[HSE] Mg6HfS8 in Fm-3m, (210) surface, ending in Mg2S2 (out of Mg2HfS4) over Mg4S4, from the bulk band edges: E_vac − E_CBM = 3.0 eV
[r²SCAN] MgCrO4 in C2/m, (010) surface, ending in 2 O (out of 6 O) over Mg, Cr, 4 O (out of 6 O) and Mg2Cr2O4: surface energy per unit area = 0.5 J m⁻²
[r²SCAN] half-Heusler YPdSb, (111)-oriented surface, Y-terminated, with Pd beneath, from the bulk band edges: E_vac − E_CBM = 2.7 eV
[HSE] trigonal CdZnSeS in P3m1, (10-10)-oriented surface, ZnS-terminated, with CdSe beneath, from the bulk band edges: E_vac − E_CBM = 4.4 eV
[r²SCAN] orthorhombic EuPdCd in Pnma, (100)-oriented surface, Eu-terminated, with Cd beneath: sphere-integrated magnetic moment of the topmost europium atoms = 6.92 μB
[HSE] orthorhombic ZnBeTe2 in Pmn21, Vac_Zn defect (remark: further charges may be stable): (−2/−1) defect level above the top of the valence band = 0.55 eV, (−2/−1) defect level below the bottom of the conduction band = 2.08 eV
[r²SCAN with HSE06 band edges] tetragonal barium yttrium tantalate in I4/m, Ta_Y defect: 0–0 transition energy for hole capture starting from charge state +1 = 4.62 eV, structural relaxation energy after a defect of charge +1 captures a hole = 1.13 eV, average phonon energy for hole capture in charge state +1 = 73 meV, lower bound to the Huang-Rhys S factor for hole capture at a centre in charge state +1 = 15.4, ΔEb (classical, nonradiative hole capture, q = +1) = 2.70 eV, free-to-bound emission peak (radiative hole capture, initial q = +1) = 3.49 eV
[HSE] wurtzite GaN in P63mc, Al on Ga's site next to As on N's site: (+1/+2) defect level above the top of the valence band = 0.04 eV, (+1/+2) defect level below the bottom of the conduction band = 3.16 eV, (0/+1) defect level above the top of the valence band = 0.45 eV, (0/+1) defect level below the bottom of the conduction band = 2.75 eV
[r²SCAN] orthorhombic Ca2Ir3Al9 in Cmcm, neutral Vac_Al defect, site 8f at 0 0.33 0.04, Al-rich: energy of formation = 2.4 eV
[PBE0] theta-alumina, nearest-neighbor N_O–F_O pair: (+1/+2) defect level above the top of the valence band = 1.15 eV, (0/+1) defect level above the top of the valence band = 2.23 eV, (−2/0) defect level above the top of the valence band = 6.86 eV
[r²SCAN with HSE06 band edges] epsilon-silver vanadium oxide, C_O defect, site 4i at 0.32 0 0.36 (remark: further charges may be stable): 0–0 transition energy for hole capture starting from charge state +3 = 1.09 eV, structural relaxation energy after a defect of charge +3 captures a hole = 0.77 eV, average phonon energy for hole capture in charge state +3 = 77 meV, ΔEb (classical, nonradiative hole capture, q = +3) = 0.03 eV
[r²SCAN+rVV10 with HSE06 band edges] orthorhombic Bi3GaS6 in Cmc21, Bi_i defect, in the growth that favours it most: defect formation energy with EF halfway between the VBM and CBM = 0.92 eV
[r²SCAN] K3CaHP2O8 in C2/m, (001) surface, ending in half a plane of KH over O, from the bulk band edges: ionization energy = 5.5 eV
[r²SCAN+rVV10 with HSE06 band edges] orthorhombic antimony selenide, H_i defect, in the growth that favours it most (remark: further charges may be stable; The perfect crystal gains by a distortion that a defect or a carrier set off in another calculation, so it is probably unstable at 0 K, and these numbers are for the undistorted form): defect formation energy with EF halfway between the VBM and CBM = 0.88 eV
[r²SCAN+rVV10] triclinic Pr3CBr5 in P-1: formation energy per atom = -1.8 eV/atom
[r²SCAN with HSE06 band edges] orthorhombic In2SnO5 in Cmcm, In_i defect, in the growth that favours it most (remark: further charges may be stable): defect formation energy with EF halfway between the VBM and CBM = -2.50 eV
[r²SCAN+rVV10 with HSE06 band edges] orthorhombic BaHgSe2 in Pmc21, Ba_Hg defect, site 2b at 0.5 0.14 0.51, in the growth that favours it most: formation energy at the VBM for charge state +2 = 1.35 eV, formation energy at the VBM for charge state +1 = 0.94 eV, formation energy at the VBM for charge state 0 = 1.29 eV, formation energy at the VBM for charge state -2 = 5.00 eV
[r²SCAN] cubic NbCoIrZn in F-43m, (111)-oriented surface, Zn-terminated, with Ir beneath and, on the other side, Co-terminated, with Nb beneath: average surface energy of the two slab faces = 2.51 J m⁻², average isotropic surface stress (positive = tensile) = 0.3 N/m
[r²SCAN] Mn3Co4Ga in I4/mmm, (110) surface, ending in 4 Co over Mn3Ga: E_vac − EF = 4.0 eV
[r²SCAN with HSE06 band edges] trigonal barium cadmium tantalate in P-3m1, Ti_Ta defect: (−1/+1) defect level above the top of the valence band = 1.18 eV, (−1/+1) defect level below the bottom of the conduction band = 3.91 eV
[HSE] monoclinic Rb2C6O4Br2·2H2O in P21/c, (101)-oriented surface, Br-terminated, with half a layer of H and O beneath, from the bulk band edges: E_vac − E_CBM = 3.2 eV
[r²SCAN with HSE06 band edges] ZnInGaO4 in R3m, Co on In's site: emission FWHM at 300 K for electron capture in charge state +1 = 0.49 eV
[r²SCAN with HSE06 band edges] In2Si2O7 in C2/m, interstitial Si (remark: further charges may be stable): (+2/+4) defect level above the top of the valence band = 2.70 eV, (+2/+4) defect level below the bottom of the conduction band = 2.02 eV, (0/+2) defect level above the top of the valence band = 3.90 eV, (0/+2) defect level below the bottom of the conduction band = 0.82 eV
[r²SCAN with HSE06 band edges] Ca2BiGaO6 in P21/c, Ca vacancy, in equilibrium with the phases into which the crystal would decompose: formation energy at the VBM for charge state +4 = -0.53 eV, formation energy at the VBM for charge state +3 = -0.17 eV, formation energy at the VBM for charge state +2 = 0.25 eV, formation energy at the VBM for charge state +1 = 1.96 eV, formation energy at the VBM for charge state 0 = 3.37 eV, formation energy at the VBM for charge state -1 = 4.93 eV
[r²SCAN+rVV10] monoclinic CsGaTe2 in C2/c, (001)-oriented surface, terminated by 2 Te, with Cs beneath, from the bulk band edges: E_vac − E_CBM = 2.5 eV
[r²SCAN] rhombohedral ZnGeAsP in R3m, (10-11)-oriented surface, terminated by half a layer of Zn, with As beneath: E_vac − EF = 4.9 eV
[r²SCAN with HSE06 band edges] monoclinic zirconia in P21/c, Pb_Zr defect (remark: further charges may be stable): free-to-bound emission linewidth at 300 K (hole capture in charge state -2) = 0.57 eV
[r²SCAN with HSE06 band edges] monoclinic Y3ONS2 in C2/m, Vac_Y defect, site 4i at 0.2 0 0.67, in the growth that favours it most: formation energy at the VBM for charge state +3 = 2.96 eV, formation energy at the VBM for charge state +2 = 3.44 eV, formation energy at the VBM for charge state +1 = 4.19 eV, formation energy at the VBM for charge state 0 = 5.56 eV, formation energy at the VBM for charge state -2 = 8.32 eV, formation energy at the VBM for charge state -3 = 10.17 eV
[r²SCAN] baddeleyite-type hafnium oxide, nearest-neighbor Si_Hf–Ca_Hf pair (remark: some electrons of Ca_Hf–Si_Hf(-3) may be the host's own; some electrons of Ca_Hf–Si_Hf(-4) may be the host's own; Ca_Hf–Si_Hf(-4) may not be converged): (−4/−3) defect level above the top of the valence band = 4.88 eV
[r²SCAN with HSE06 band edges] tetragonal zinc aluminum selenide in I-4, Li_Zn defect (remark: further charges may be stable): emission FWHM at 300 K for electron capture in charge state 0 = 0.43 eV
[HSE] monoclinic HZO in Pc, nearest-neighbor Vac_O–Vac_O pair, an ordered alloy: (−2/0) defect level above the top of the valence band = 4.95 eV, (−2/0) defect level below the bottom of the conduction band = 0.64 eV, (−4/−2) defect level above the top of the valence band = 5.27 eV, (−4/−2) defect level below the bottom of the conduction band = 0.32 eV
[r²SCAN] cubic MnGa4 in Im-3m, (100)-oriented surface, terminated by 4 Ga, with Mn beneath: E_vac − EF = 4.2 eV